Simulation summary

orthorhombic calcium thioaluminate (CaAl2S4) [Pnma, No. 62] | DFT-r2SCAN | rms displacement at 298 K (S, a) 0.097 Å | rms displacement at 298 K (S, b) 0.092 Å | rms displacement at 298 K (S, c) 0.089 Å
YAl3O6 [C2/c] | DFT-r2SCAN | rms displacement at 298 K (O, a) 0.071 Å | rms displacement at 298 K (O, b) 0.072 Å | rms displacement at 298 K (O, c) 0.070 Å